First-principles data

1. CuMgHgInS4 (I-4): HSE06 hybrid DFT magnetic moment 0.00 μB per atom
2. CsLi3MgTe3 (Cmme): r2SCAN+rVV10 magnetic moment 0.00 μB per atom